Calculations on Heusler ScCu2In with PET-OMAD-S (machine-learned potential) (remark: without LO-TO splitting) yield a highest Γ-point phonon frequency of 234 1/cm.